tetragonal MoV<sub>2</sub>Ge<sub>2</sub> (space group P4/mbm, #127), +1% biaxial strain in the (110) plane; HSEsol; calculated band gap 0.00 eV